When Sn$_6$Ir$_4$Sr in I$\bar{4}$2m is calculated with r2SCAN meta-GGA, the shear modulus is 61 GPa and the Young's modulus is 157 GPa. When HfSc$_{16}$Si$_{15}$O$_{56}$ in R$\bar{3}$m is calculated with r2SCAN meta-GGA, the calculated energy band gap is 4.11 eV.